Simulation summary

* gas-phase dissociative ionization e⁻ + PdH(hfac) → Pd(hfac) + H⁺ + 2 e⁻, hfac: hexafluoroacetylacetonato: ωB97M-V//ωB97X-D3(BJ) (remark: not checked against measurements) thermochemical threshold at 0 K 15.52 eV